Calculated properties

bare Ta(110), surface Ta atom (bonded to 10 Ta, and to N of the adsorbate; 0.1 Å above the adsorbate-free surface's top heavy atom) beside intact adsorbed aniline, coverage 0.81 per nm² / r²SCAN+rVV10 / smallest bonded Ta–Ta distance 2.76 Å / longest Ta–Ta bond 3.44 Å / Ta–N bond length to the adsorbate 2.31 Å